DFT results

optB88-vdW//rev-vdW-DF2 gives NH$_3$ adsorbed on Ru(0001) precovered with 1.9 Me-amd per nm² (1.59 nm² cell, Me-amd: N,N'-dimethylacetamidinate) (remark: the same calculation in rev-vdW-DF2 missed its lab check on clean surfaces; the clean surface's cell may differ in width) a change in adsorption energy from the clean surface (positive if weaker) of 0.21 eV.
PBEsol ΔSCF on r2SCAN geometries predicts that an O atom (bonded to 3 Al at 1.73 to 1.90 Å; 2.8 Å from the defect's centre; 3.5 Å into the amorphous Al2O3 from the electrode's outer plane) at interstitial O (1.7 Å into the amorphous Al2O3 from the electrode's outer plane) in a stack of TiN(001)/a-Al$_2$O$_3$/TiN(001) (+5.2 O/nm²) (remark: atoms' shifts narrowly missed their lab check; one small model of the interface; the stack has a lower, rebuilt form; includes a wider rearrangement of the stack; atoms move off their sites; the oxide's binding energies are probably too high) has a core-level O 1s binding energy (from the Fermi level, calibrated to one measured line) of 530.60 eV.
r²SCAN gives O on As's site at the As core of the 30° Shockley partial in BAs in F-43m (Burgers vector 1/6⟨112⟩, line along ⟨110⟩, glide plane (111), core structure: glide set, with its core atoms paired along the line, one defect per 13.5 Å of line) (remark: this method missed its lab check in Si; the clean dislocation would itself be charged; includes the potential of a charged line, which depends on the cell) a binding energy to the dislocation (positive if they attract, Fermi level at mid-gap, charge -1 at the core and 0 in the bulk) of 2.65 eV.
PBEsol on HSE06 geometries gives the complex formed by a Mg substitutional and a C vacancy in diamond (carbon) (charge -3, spin 1/2, about Ci symmetry, nucleus: Mg with 6 C at 2.05 to 2.07 Å, part of the defect, 2.06 Å from the atom with the most spin) (remark: not a gapped ground state in this method) a quadrupole coupling eQVzz/h of ²⁵Mg of -8.62 MHz and a net spin on the atom (in its Voronoi cell) of 0.034 electrons.
r2SCAN with HSE06 band edges gives Ca on Mg's site in rutile MgF2 in P42/mnm (in the growth that favours it most, with chemical potentials relative to the elements of -1.2 eV for Ca and 0 eV for Mg) (remark: not checked against measurements) a formation energy with Fermi level at valence band top (charge 0) of 0.76 eV and a formation energy with Fermi level in mid gap of 0.76 eV.
r²SCAN gives an O atom (neighbours Zn at 1.95 Å (which has 4 O), Ga at 2.07 Å (5 O), In at 2.21 Å (6 O), In at 2.29 Å (6 O); 3.53 Å from the defect) at an O vacancy holding one H (charge +1; as H on metal; the missing O was bonded to 2 Ga and 1 Zn; nearest metals Ga at 1.7 Å, Zn at 2.1 Å, Ga at 2.8 Å, Zn at 2.9 Å and In at 3.4 Å) in amorphous InGaZnO_x (In/Ga/Zn molar ratio 2/1/2) (remark: such values missed their lab check; a learned potential made the glass; includes a lasting rearrangement of the glass) a quadrupole coupling C_Q of ¹⁷O of -2.13 MHz and a field-gradient asymmetry η of 0.48.
PBE0-D3(BJ)/SMD//B3LYP-D4 with no outer waters predicts that the aqueous conversion of [WCl(OH)4(H2O)]⁻ (octahedral, triplet) to [WOCl(OH)2(H2O)]⁻ (trigonal bipyramidal, singlet) (liquid water as the balancing species) (remark: not checked against measurements) has a standard Gibbs energy change at 25 °C of 44.9 kJ/mol.
HSE06 on r2SCAN geometries predicts that a Ga atom (bonded to 4 O; to 5 O without the defect; 2.21 Å from the defect) at an O vacancy holding one H (charge +1; as H on metal; the missing O was bonded to 2 Ga and 2 Zn; nearest metals Ga at 2.2 Å, Zn at 2.4 Å, Ga at 2.4 Å, Zn at 2.6 Å and Ga at 3.5 Å) in amorphous Ga-Zn-O with Ga:Zn = 2:1 (remark: such values missed their lab check; a learned potential made the glass) has a quadrupole coupling C_Q of ⁷¹Ga of -18.1 MHz.
PBEsol on HSE06 geometries gives the complex formed by a F-for-O substitution and a Sc-for-Hf substitution in ferroelectric orthorhombic hafnia (charge -1, spin 1/2, on the O site with 3 Hf at a mean 2.10 Å, about C1 symmetry, nucleus: Sc with 6 O at 2.11 to 2.36 Å and 1 F at 2.14 Å, part of the defect, 3.89 Å from the atom with the most spin) (remark: this charge is never the stable one; the electron may be partly the host's own) a net spin on the atom (in its Voronoi cell) of 0.014 electrons.
RPBE//rev-vdW-DF2 gives the reaction Al(CH3)3* → Al(CH3)2* + CH3* on Al-terminated RuAl(100) precovered with 1.9 chd per nm² (1.61 nm² cell, chd: 1,3-cyclohexadiene) (remark: this method puts whole depositions too far uphill; the program warned about an electronic state) a reaction energy (each species adsorbed separately) of 0.13 eV.
r²SCAN gives W in an interstitial position in c-boron nitride (charge-neutral) an on-site force constant of W (softest direction) of 69.0 eV/Å², an on-site force constant of W (intermediate direction) of 72.1 eV/Å² and an on-site force constant of W (stiffest direction) of 81.3 eV/Å².
r²SCAN predicts that interstitial H (charge +1) in InGaZnO$_4$ in a low-density amorphous state at 4.75 g/cm³ (remark: not checked against measurements; a learned potential made the glass; without the cell's charged background, about 0.2 eV higher per unit of positive charge; with the core hole its sign may differ; some sites aren't minima in HSE06; some sites include a lasting rearrangement of the glass) has an initial-state O 1s binding-energy shift (averaged over the O other than a hydroxyl's within 4 Å of the defect, relative to the same atoms without it, mean over 33 sites) of 0.15 eV, an initial-state O 1s binding-energy shift (averaged over the O other than a hydroxyl's within 4 Å of the defect, relative to the same atoms without it, lowest of 33 sites) of -0.22 eV and an initial-state O 1s binding-energy shift (averaged over the O other than a hydroxyl's within 4 Å of the defect, relative to the same atoms without it, highest of 33 sites) of 0.30 eV.
r2SCAN-D4/SMD//B3LYP-D4 predicts that SiH$_2$F-SiH$_3$ + OH⁻ + N(CH$_3$)$_4$⁺ (aqueous Si–Si cleavage, Si cluster model) (1 M pre-complexed etchant, +3 explicit H2O, associative route) (remark: this method missed its lab check; the change with temperature is unreliable; rough, as its top isn't a saddle) has a log10 of the Eyring rate per bond in s⁻¹ (80 °C, 1 mol/L of preassociated etchant) of 7.5.
LDA predicts that α-In$_2$Se$_3$-type monolayer Ga$_2$SeTe$_2$ (Se-Ga-Te-Ga-Te, bottom to top) (ref. polar phase with the 4-coordinated metal on the bottom, AbCaB stacking with both metals 6-coordinated and the central anion centred, polar-phase lattice constant) (remark: not checked against measurements; rough, as the gap is nearly or fully closed; the gap closes away from the polar form, so it's sensitive to the k-mesh) has an energy relative to the polar form of 105.48 meV per 5-atom cell.
optB86b-vdW on r2SCAN geometries predicts that vacancy-mediated migration of Sc in IrAl in No. 221 (substituting for Al, as a complex with a vacant Al site) (remark: the same calculation in r2SCAN missed its lab check) has an activation energy of diffusion at a fixed vacancy concentration of 2.99 eV.
HSE06 ΔSCF on r2SCAN geometries predicts that an In atom (with a share of the trapped electrons; neighbours O at 2.14, 2.23, 2.25 and 2.30 Å; nearest metal Ga at 2.77 Å; 2.23 Å from the defect) at an O vacancy holding one H (charge -1; as H on metal; the missing O was bonded to 3 Ga; nearest metals Ga at 1.6 Å, In at 2.2 Å, Ga at 2.3 Å, Ga at 2.9 Å and Ga at 3.4 Å) in amorphous In-Ga-O with In:Ga = 1:2 (remark: not checked against measurements; a learned potential made the glass; metals trap two of the electrons, and in HSE06 such forms are almost never as stable as charge +1; without the cell's charged background, about 0.2 eV higher per unit of positive charge) has a core-level In 3d binding-energy shift (relative to its element's mean in the defect-free film) of -0.56 eV.